| compound | method | remark | dissociation energy at 0 K [eV] |
|---|---|---|---|
| IrH2F⁻(g) → IrHF⁻(g) + H(g) | ωB97M-V//ωB97X-D3(BJ) | not checked against measurements | 2.80 |